Simulation summary

| Formula | Space group | System | Functional | Distance between Cr and its nearest neighbor Te in the +2 charge state [Å] | Distance between Cr and its nearest neighbor Te in the +1 charge state [Å] | Distance between Cr and its nearest neighbor Cd in the 0 charge state [Å] |
|---|---|---|---|---|---|---|
| cubic Mg₃CdTe₄ | #215 | interstitial chromium, an ordered alloy | DD-RSH-CAM | 2.76 | 2.82 | 2.73 |